formula  space group  system  functional  remark  defect formation energy [eV]
ordered W<sub>0.25</sub>Mo<sub>0.75</sub>S<sub>0.5</sub>Se<sub>1.5</sub>  Pm  point defect Va<sub>S</sub><sup>0</sup> (next to 1 Mo and 2 W), vs. pure elements, 24 atoms/cell  r²SCAN  doubtful: it includes the strain energy of another functional's geometry  3.57
BaTiO3  C2/m  neutral O vacancy (site 3 of 3), 30-atom cell, from the pure elements  r²SCAN  -  6.00